Calculated properties

We ran r2SCAN ΔSCF on r2SCAN+rVV10 geometries on a C atom (in CH3; bonded to 3 H, and to Ti of the surface) of the adsorbed product of the step AlMe3 → AlMe2* + Me* on clean rutile TiO₂(110) surface (adsorbate coverage of 0.87 per nm²) (remark: not checked against measurements; the product may have lower forms) and found that its core-level C 1s binding-energy shift (relative to C bonded to 3 H and Al in gaseous AlMe3) is -1.10 eV, its initial-state part of the C 1s shift (relative to C bonded to 3 H and Al in gaseous AlMe3) is 0.92 eV and its final-state (screening) part of the C 1s shift (relative to C bonded to 3 H and Al in gaseous AlMe3) is -2.02 eV.

When a C atom (in C5H5Ru; bonded to H, 2 C and Ru; one of 5 alike) of the adsorbed product of the step RuCp2 → Ru(C5H5)* + C5H5* on bare Al(111) (coverage 0.91 per nm²) is calculated with RPBE ΔSCF on r2SCAN+rVV10 geometries (remark: not checked against measurements; the product may have lower forms), the core-level C 1s binding-energy shift (relative to C bonded to H, 2 C and Ru in gaseous RuCp2, after adding the adsorbate-free surface's work function) is -1.39 eV.

We ran HSE06 ΔSCF on r2SCAN+rVV10 geometries on a C atom (in a molecule with no bond to the surface; bonded to 3 H and N; one of 4 alike) of intact adsorbed SiH2(NMe2)2 on α-cristobalite SiO2(101) with 4.9 single silanols per nm² (coverage 0.61 per nm²) (remark: not checked against measurements) and found that its core-level C 1s binding-energy shift (relative to C bonded to 3 H and N in gaseous SiH2(NMe2)2) is 0.40 eV.

We ran PBEsol ΔSCF on r2SCAN+rVV10 geometries on a C atom (in a molecule with no bond to the surface; bonded to 3 C and Ru; one of 2 alike) of intact adsorbed Ru(EtCp)2 on amorphous HfO₂ surface at a coverage of 6.7 OH per nm² (adsorbate coverage of 0.84 per nm²) (remark: not checked against measurements; one small patch, and a learned potential made the glass) and found that its core-level C 1s binding-energy shift (relative to C bonded to 3 C and Ru in gaseous Ru(EtCp)2) is -0.74 eV.